Simulation summary

Compound & Case & experimental value & Functional & Calculated band-gap energy (E$_g$) in the PV cell [eV] \\
\hline
chalcopyrite CuGaS$_2$ & light: 520, lifetime: 1, gap: HSE06, bands: semilocal & band gap 2.4 eV (chalcopyrite, direct) & HSE06, with r2SCAN's spin-orbit correction & 2.14 \\